Calculated properties

Task: estimate the MACE-MPA-0 (machine-learned potential) result for Sc4Pd4SnPb in P4/mbm.
Answer: K0 86 GPa

Q: What does DFT-PBEsol give for MnIrZn4 in C2/m?
A: The K0 is 153 GPa.

Q: What does DFT-PBEsol give for Ti3V2N4 in C2/m?
A: The K0 is 255 GPa.

Task: estimate the PET-OMAD-S (machine-learned potential) result for InGa3P3Sb in P3m1.
Answer: K0 65 GPa

Task: estimate the PET-OMat-S (machine-learned potential) result for TaCu2 in Cmcm.
Answer: K0 162 GPa

Task: estimate the MACE-MPA-0 (machine-learned potential) result for AuCu2Al in P4/mmm (on the lattice of PdCu2Al).
Answer: K0 183 GPa

Task: estimate the SevenNet-l3i5 (machine-learned potential) result for CrFeH in Pmma.
Answer: K0 237 GPa

Q: What does vdW-DF-C09 give for RuSn2 in Fm-3m?
A: The K0 is 113 GPa.

Q: What does GAM give for ordered Ge0.5Sn0.5Te in P4/mmm?
A: The K0 is 32 GPa.

Task: estimate the DFT-r2SCAN result for Ni8Al in I4/mmm.
Answer: K0 209 GPa

Task: estimate the MACE-MPA-0 (machine-learned potential) result for HfNb3O8 in R-3m.
Answer: K0 280 GPa

Task: estimate the PET-OMat-S+D3(BJ) (machine-learned potential) result for AlSc6InN8 in C2/m.
Answer: K0 205 GPa